Computed values

When Cu2CdGeTe4 (I-42m) is calculated with PBE0, the calculated band gap is 1.27 eV.

We ran HSE06 on BeHgCd2S4 (R3m) (fixed BeHgZn2S4 cell) and found that its calculated band gap is 2.11 eV.

We ran optB88-vdW on chalcopyrite AgGaS2 (I-42d) (-1.5% biaxial strain in the (110) plane) and found that its calculated band gap is 1.06 eV. As measured, unstrained AgGaS2 (I-42d) has a band gap of 2.62 eV (298 K).

We ran HSE06 on ZnLi2SiS4 (Pmn2_1) and found that its calculated band gap is 4.14 eV. Measurements on ZnLi2SiS4 (orthorhombic) find a band gap of 3.9 eV.

When W3TiV2C6 (P3m1) is calculated with HSE06, the calculated band gap is 0.00 eV.

We ran r²SCAN on CuNi4AlP (P4/mmm) and found that its calculated band gap is 0.00 eV.

When Ti3MoCN (Imm2) is calculated with LDA, the calculated band gap is 0.00 eV.

We ran HISS on ordered Ga0.5Al0.5P0.75As0.25 (P3m1) and found that its calculated band gap is 2.18 eV.

When Ta6BSi2 (P-62m) is calculated with r2SCAN+rVV10, the calculated band gap is 0.00 eV.

When tetragonal scheelite lutetium niobate is calculated with DD-RSH-CAM, the calculated band gap is 6.79 eV.

When YLu2F3Br6 (C2/m) is calculated with HSE06+D3(BJ), the calculated band gap is 4.84 eV.

We ran HSE06 on SrCa2P2 (P-3m1) and found that its calculated band gap is 2.36 eV.

When MnPt2 (Immm) (fixed VPt2 cell) is calculated with optB86b-vdW, the calculated band gap is 0.00 eV.

When CaPt3B (P-6m2) is calculated with HSE06, the calculated band gap is 0.00 eV.

We ran HSE06 on In2Ga2PAs3 (P3m1) (+2.4% uniaxial strain along [0001]) and found that its calculated band gap is 0.39 eV.

We ran HSE06 on La2AsTe (R-3m) (-0.5% biaxial strain parallel to (11-20)) and found that its calculated band gap is 0.00 eV.